DFT results

- Ca2Rh3RuSi4 [P-4m2], neutral Ca vacancy, relative to the pure elements, supercell of 30 atoms: OFR2 (remark: doubtful: it includes the strain energy of another functional's geometry) formation energy 3.64 eV